r2SCAN ΔSCF on r2SCAN+rVV10 geometries run on pristine hexagonal La2O3(0001), O atom (bonded to Ru) of intact adsorbed RuO4, areal coverage of 0.83 per square nanometer (remark: its lab check passed, but had no case like this; the substrate's O line converged slowly; a little less sure, as it converged slowly) finished: binding energy offset of the oxygen 1s photoemission peak from the substrate's own peak = 1.61 eV, final-state term of ΔE_B(O 1s) relative to the substrate peak = -1.79 eV
PBEsol ΔSCF on HSE06 geometries run on Si3N4 capped with SiO2, O atom (bonded to 2 Si at 1.63 to 1.70 Å with an angle of 132°; 1.6 Å from the defect's centre; 0.7 Å into the amorphous Si3N4 from the interface) at a regular Si atom (as a self-trapping site) (charge -2; 1.0 Å into the amorphous Si3N4 from the interface) in a stack (remark: atoms' shifts narrowly missed their lab check; one small model of the interface; a lower structure may be missing; includes this model's interface dipole) finished: oxygen 1s binding energy minus its average over the interior of the amorphous SiO2 lacking the defect = -2.38 eV, initial-state O 1s CLS vs. the mean line of the defect-free a-SiO2 interior = -1.58 eV, ΔBE(O 1s), final-state component, w.r.t. avg. BE inside defect-free a-SiO2 = -0.80 eV